Q: What does DFT-PBE give for AsN3Nb4 [C2]?
A: The formation energy referenced to the I41md phases of NbN and NbAs is 373.7 meV/atom.